First-principles data

- Hf2N2O [C2/m]: DFT-PBEsol V/N 12 A^3/atom
- MnNi3S4 [P-43m, cubic]: DFT (r2SCAN) V/N 17 A^3/atom